GGA-PBE predicts that MoCo4Ni3 in P-4m2 has a total magnetic moment per atom of 0.70 μB per atom. Experiment gives SiC (phase not stated) a longitudinal speed of sound of 11.6 km/s, a transverse speed of sound of 7.3 km/s and a Debye temperature of 1200 K (298 K). GFN1-xTB (tight binding) predicts that carborundum in P3m1 has a speed of sound (longitudinal, polycrystalline) of 11.42 km/s, a polycrystalline transverse sound velocity of 6.775 km/s and a ΘD (elastic) of 995.7 K. MACE-MPA-0 (machine-learned potential) gives ordered AlP0.25As0.75 in Pmm2 an isotropic shear modulus μ (Hill approximation) of 37.54 GPa, a Young's modulus (Voigt–Reuss–Hill average) of 98.54 GPa, a νH of 0.313, a Vickers hardness predicted by an empirical model of 5.668 GPa, a speed of sound (longitudinal, polycrystalline) of 6.429 km/s and a polycrystalline transverse sound velocity of 3.357 km/s. PW91 predicts that Cd2Hg2STe3 in Pm (under biaxial strain of +1.2% in the (100) plane) has an average volume per atom of 34.1 Å^3/atom. GFN1-xTB (tight binding) gives In2Ga3P5 in C2 a ΘD (elastic) of 335.5 K. GGA-PBE gives GeCu2O4 in I-42m a cell parameter a of 5.273 Å, a c-axis lattice parameter of 6.151 Å, a crystallographic density Dx of 5.120 g/cm3 and a mean nearest-neighbour distance of 1.843 Å. r²SCAN gives CaSc2Sn2 in P4mm a me* of 0.54 m0. GGA-PBEsol predicts that ZnPtF6 in R-3 (under uniaxial strain of +1% in the [11-20] direction) (remark: doubtful) has a me* of 2.64 m0.